First-principles data

| Crystal | Space group | Case | Method | Remark | Electron capture cross-section σ$_n$ at room temperature via direct multiphonon emission, defect charge q = -2 before capture [cm²] | Electron capture cross-section σ$_n$ at 150 K via direct multiphonon emission, defect charge q = -2 before capture [cm²] | Electron capture cross-section σ$_n$ at 450 K via direct multiphonon emission, defect charge q = -2 before capture [cm²] | Nonradiative electron capture coefficient at room temperature, direct multiphonon emission, for a center initially in charge state -2 [cm³/s] | Local Arrhenius activation energy of the electron-capture cross-section σ$_n$ at about 300 K, trap charge -2 before capture [eV] |
|---|---|---|---|---|---|---|---|---|---|
| monoclinic hafnium oxide | #14 | W$_{\mathrm{Hf}}$–V$_{\mathrm{O}}$, O sublattice position coordinated by 3 Hf atoms, mean separation 2.08 Å, total spin magnetization 2 μB (charge state -2), 1 μB (charge state -3) | HSE06 + one-dimensional multiphonon theory | the spin is unsure; other routes probably dominate; such values missed their lab check badly, and real capture can be far faster | 1.3e-20 | 1e-21 | 3.7e-20 | 1.2e-13 | 0.08 |